First-principles data

1. the transition state of the gas-phase silylation SiF4 + SiH2Cl2 → SiHCl2SiF3 + HF, singlet path: ωB97X-D3(BJ) bond-breaking Si···F distance 1.87 Å, MBO(Si–F) for the breaking bond 0.61, bond-breaking H···Si distance 1.86 Å, MBO(H–Si) for the breaking bond 0.31, d(Si–Si) of the forming bond 2.56 Å, MBO(Si–Si) for the bond being formed 0.59
2. second transition state in the aqueous cleavage of the Si-F bond of Si(OH)3-F by OH⁻, no further explicit waters, etchant at 1 mol/L, associative path; at this point: Si-F breaks: B3LYP-D4/C-PCM interatomic distance r(Si-F) for the bond to the departing group 2.333 Å, absolute value of the imaginary frequency 171 1/cm
3. first transition state in the aqueous cleavage of the Si-F bond of Si(OH)3-F by acid hydrolysis with H3O⁺, 6 further explicit waters, etchant at 1 mol/L, associative path; at this point: Si-O forms: B3LYP-D4/C-PCM interatomic distance r(Si-F) for the bond to the departing group 1.648 Å, absolute value of the imaginary frequency 135 1/cm, incipient Si–O bond length 2.257 Å, angle between the forming bond and the leaving-group bond 175 °
4. transition structure for formation of RuH2F3 and SiH3F via gas-phase ligand exchange of RuHF4 with SiH4, on the S = 1/2 spin surface: ωB97X-D3(BJ) (remark: spin-contaminated) d(Si–F) of the forming bond 2.08 Å, Mayer bond order of the developing silicon–fluorine bond 0.33
5. gas-phase reaction SiF(OH)3 + H2O → Si(OH)4 + HF: ωB97X-D3(BJ) length of the first reactant's silicon–fluorine bond undergoing reaction 1.59 Å, Mayer's bond order for the reacting silicon-fluorine bond in the first-listed reactant 1.14, Hirshfeld partial charge on the Si atom of the first reactant 0.59 e, reacting H-O bond distance in reactant 2 0.96 Å, Mayer bond index for the H-O bond that reacts in the second reactant 1.00